Computed values

Formula  Symmetry  Theory  Result
LaPd8Al4  I4/mmm, tetragonal  r2SCAN meta-GGA  occupation n_5d per La atom 2.1; EF-referenced center of mass of the occupied La 5d partial DOS -3.11 eV; occupation n_4f per La atom 0.2; EF-referenced center of mass of the occupied La 4f partial DOS -2.40 eV; occupation n_4d per Pd atom 9.3; EF-referenced center of mass of the occupied Pd 4d partial DOS -3.26 eV
Fe2Ni5Si  Pbam, orthorhombic  r2SCAN meta-GGA  net magnetic moment μ 1.15 μ_B/atom